formula & symmetry & theory & magnetization M [μ_B/atom] & experimental value \\
\hline
Fe2 Mn1 Si1 & P4/mmm, no. 123 & r²SCAN & 1.8 & Fe2 Mn1 Si1 (L2_1, Fm-3m): saturation moment per atom = 0.6 μB (5 K, bulk, prepared at 900 C) \\
Ac1 O4 Ta1 & C2/c, no. 15 & r²SCAN & 0.0 & - \\